First-principles data

Task: estimate the PBEsol result for the (100) facet of BPS4 (I-4) (7.9 Å film).
Answer: surface energy γ 0.59 J/m^2